Simulation summary

1. MnS in Cmc2_1, No. 36: GGA-PBEsol (remark: doubtful) hole mass (harmonic mean over directions) 1.192 m_e
2. willemite-II Si3N4 in I-43d, +1% biaxial strain in the (001) plane: HSE06@PBE theoretical smallest direct gap 5.708 eV [lab value: unstrained Si3N4 (c (cubic), Fd-3m): band gap 4.8 eV]
3. FeNiB2 in Pmc21: GGA-PBE lattice constant a 3.052 Å, lattice constant b 3.936 Å, lattice constant c 5.261 Å, density 7.155 g/cm³, mean distance to the nearest neighbour 1.959 Å, shortest distance from Ni to its first shell of neighbours 2.096 Å
4. O8SiSn3 in R-3, No. 148: rigid-ion Morse (force field) bulk modulus 248 GPa
5. In2Zn in I4/mcm, No. 140, under uniaxial strain of +0.8% in the [001] direction: GGA-PBE density of states within about 0.2 eV of the Fermi level 0.394 states/eV per atom, energy relative to the unstrained cell 0.100 meV/atom, uniaxial stress, positive in tension 0.500 GPa
6. Cu2NiSn in F-43m: RPBE density of states within about 0.2 eV of the Fermi level 0.369 states/eV per atom, mean Fermi velocity 8.732 10⁵ m/s
7. Al4N3P in P-43m, No. 215: GGA-PBE shear modulus (Hill average) 84.00 GPa, Young's modulus (Hill average) 212.2 GPa, elastic constant C11 220.1 GPa, elastic constant C12 113.8 GPa, elastic constant C44 114.2 GPa, Poisson's ratio (Hill average) 0.263
8. AlCu2O4Sc in P-3m1, No. 164: GGA-PBE mean electron effective mass 0.58 electron masses